Computed values

Within HSE06, Na on Sr's site next to Sc on Ti's site in tetragonal SrTiO3 (I4/mcm) (charge -1, spin 1/2, about C1 symmetry, nucleus: Ti with 6 O at 1.86 to 2.07 Å, 2.05 Å from the atom with the most spin) (remark: this charge is never the stable one; some of the distortion may be the host's own) is found to have a p-projected spin magnetization within the atom's PAW sphere of -0.003 electrons and a d-orbital spin population in the atom's PAW sphere of -0.028 electrons.